DFT results

InSb-I, interstitial Ni atom (Ni_i) by hybrid DFT (HSE06) (remark: this charge state isn't settled) => nearest-neighbour distance dNN of Ni (neighbour: Sb), charge +1 2.66 Å